Si dangling bond backed by three Si atoms near the interface of SiO2 on Si0.75Ge0.25(001) under strain to Si, 0.8 Å into the Si0.75Ge0.25 from interface 2, total charge -1, reaction: Si-H + H in a bond of the channel → bare Si + H2; HISS (remark: one path at one site in one model; the bonds that change differ from those named; the same calculation in HSE06 missed its lab check); energy of the transition state relative to the neutral dangling bond alone, H2 in the gas and an electron at the conduction edge of Si0.75Ge0.25 1.14 eV